DFT results

the reaction TiCl4* + SiCl3* → TiCl3* + SiCl4* on Si-terminated C49-TiSi2(021) (axes a < c < b) / harmonic transition-state theory on r2SCAN+rVV10//rev-vdW-DF2 (remark: the same calculation in rev-vdW-DF2 missed its lab check on barriers; the path may rise further; only an estimate, as no saddle converged; further bonds break past the saddle) / log10 of the forward rate constant in s⁻¹ (200 °C, per site at unit coverages): 11.7 / log10 of the forward rate constant in s⁻¹ (300 °C, per site at unit coverages): 11.8 / log10 of the forward rate constant in s⁻¹ (400 °C, per site at unit coverages): 11.8
underdense amorphous InGaZnO4 of density 5.53 g/cm³, In atom (bonded to 6 O at 2.07 to 2.65 Å), defect-free, melt-quenched sample 6 / r2SCAN with semicore states (remark: such values missed their lab check, which had only other elements; a learned potential made the glass) / quadrupole coupling C_Q of ¹¹⁵In: 361 MHz
sapphire (aluminum oxide), complex of an O vacancy and a Cl substitutional on O, charge 0, spin 1/2, about C1 symmetry, nucleus: Cl with 4 Al at 2.17 to 2.33 Å, part of the defect, 2.27 Å from the atom with the most spin / hybrid DFT (HSE06) (remark: the isotropic part lacks core polarization; in a test radical the isotropic part was over 25% off the all-electron value) / principal ³⁵Cl hyperfine value (smallest in size): 15.0 MHz / principal ³⁵Cl hyperfine value (middle in size): 15.2 MHz / principal ³⁵Cl hyperfine value (largest in size): 18.0 MHz
amorphous indium zinc oxide with an atomic In:Zn ratio of 1:3, O atom (bonded to 2 In and 2 Zn; 3.69 Å from the defect) at interstitial H (charge -1; as a hydroxyl; nearest metals Zn at 2.4 Å, Zn at 2.5 Å, Zn at 2.6 Å, Zn at 2.6 Å and Zn at 2.7 Å) / HSE06 on r2SCAN geometries (remark: such values missed their lab check; a learned potential made the glass; it may ionize in a larger cell; metals trap two of the electrons, and in HSE06 such forms are almost never as stable as charge +1; the sign means little, as η is near 1) / quadrupole coupling C_Q of ¹⁷O: -1.75 MHz
hexagonal ruthenium (Ru) (P63/mmc), step running along [1-210] that results from misorientation towards (10-10) on the (10-11) surface, monolayer-high step on the unreconstructed (40-43) vicinal surface, 18.2 Å wide terraces with closely spaced top two planes, PBEsol minimum-energy edge termination with 8-fold coordinated Ru as its least coordinated atom / DFT-PBEsol (remark: such dipoles came out smaller than the few measured ones) / step dipole moment per period (positive if it lowers the work function): 0.060 D
calcium–vanadium neutral-atom pair in isolation, putative electronic ground state / scalar-relativistic r2SCAN / highest occupied orbital energy (0.2 Å apart): -3.26 eV / highest occupied orbital energy (0.25 Å apart): -5.65 eV / highest occupied orbital energy (0.3 Å apart): -5.26 eV / highest occupied orbital energy (0.35 Å apart): -3.94 eV / highest occupied orbital energy (0.4 Å apart): -3.18 eV / highest occupied orbital energy (0.45 Å apart): -3.09 eV
gas-phase reaction between MoO2I2 and Si2H6 yielding the addition product MoO(SiH3O)(SiH3)I2 / ωB97M-V//ωB97X-D3(BJ) (remark: not checked against measurements) / activation enthalpy at 298 K (from separated reactants, singlet path): 124.0 kJ/mol
amorphous In-Ga-Zn oxide (In:Ga:Zn = 4:1:1), In atom (neighbours O at 2.16, 2.18, 2.25, 2.26 and 2.29 Å; nearest metal Ga at 3.03 Å; 1.85 Å from the defect) with the most spin in its sphere at an O vacancy (charge +1; the missing O was bonded to 2 In and 1 Ga; nearest metals In at 1.9 Å, In at 2.0 Å, Ga at 2.8 Å, In at 3.2 Å and In at 4.0 Å) / HSE06 on r2SCAN geometries (remark: not checked against measurements; a learned potential made the glass; it may ionize in a larger cell; this method's Ga and In couplings were 30 to 70% too small in two measured radicals; the isotropic part lacks core polarization; this form is never the stable one in HSE06) / isotropic ¹¹⁵In hyperfine coupling: 2510 MHz / principal ¹¹⁵In hyperfine value (smallest in size): 2452 MHz / principal ¹¹⁵In hyperfine value (middle in size): 2458 MHz / principal ¹¹⁵In hyperfine value (largest in size): 2620 MHz
amorphous In-Ga-Zn oxide (In:Ga:Zn = 5:1:6), O atom (bonded to 2 In and 2 Zn at 1.99 to 2.36 Å), defect-free, quenched sample 4 / r2SCAN with semicore states (remark: such values missed their lab check; a learned potential made the glass) / quadrupole coupling C_Q of ¹⁷O: 3.19 MHz
reaction Rh(acac)(CO)2* + H* → Rh(CO)2* + Hacac* on Rh(211), Hacac: acetylacetone (enol), acac: acetylacetonate / RPBE//rev-vdW-DF2 (remark: this method puts whole depositions too far uphill) / reaction energy (each species adsorbed separately): -0.16 eV
Ga2O3 in the amorphous phase, O atom (bonded to 3 Ga; 3.47 Å from the defect) at an O vacancy (charge 0; the missing O was bonded to 3 Ga; nearest metals Ga at 1.6 Å, Ga at 1.6 Å, Ga at 3.0 Å, Ga at 3.1 Å and Ga at 3.8 Å) / DFT (r2SCAN) (remark: not checked against measurements; a learned potential made the glass; with the core hole its sign may differ) / initial-state O 1s binding-energy shift (relative to its element's mean in the defect-free film): -0.17 eV / initial-state O 1s binding-energy shift (relative to the same atom without the defect): 0.19 eV
system of one He atom and an unsupported graphene layer with one vacant C site, at the penetration transition state / r2SCAN+rVV10 / distance from the sheet's mid-plane: 0.03 Å / lateral distance from the defect's centre: 0.67 Å / Bader charge of He: -0.05 e / shortest distance from the guest He to the sheet's C: 1.14 Å / widening of the opening (mean in-plane move of the nearest atoms away from the guest): 0.18 Å / largest displacement of an atom of the sheet: 0.51 Å